Calculated properties

Sr2ZnBiN (P21/m), (100) surface, ending in N over 2 Sr, from the bulk band edges | r²SCAN+rVV10 | ionization potential (IP) 2.0 eV
(101)-oriented Ag2InAlTe4 surface (I-4), top layer Ag, then Te and Ag, from the bulk band edges | r²SCAN+rVV10 | ionization potential (IP) 5.3 eV
Cs2IrCl6 (cesium hexachloroiridate(IV)) (Fm-3m), (111)-oriented surface, top layer Cs, then 3 Cl, from the bulk band edges | HSE06 | ionization potential (IP) 6.7 eV
Ag2ZnI4 (Pmn21), (010) surface, ending in Ag2I2 over Zn, from the bulk band edges | r²SCAN+rVV10 | ionization potential (IP) 6.2 eV